Q: What does HSE give for a Si vacancy with added 4 H near the interface of SiO2 on Si0.75Ge0.25(110) strained to Si (2.9 Å into the Si0.75Ge0.25 from interface 1) (remark: one site in one model; not checked against measurements)?
A: The binding energy (positive if bound) relative to 4 separate atoms of interstitial H 9.5 Å into the Si0.75Ge0.25 (Fermi level at the CBM of Si0.75Ge0.25) is 5.86 eV.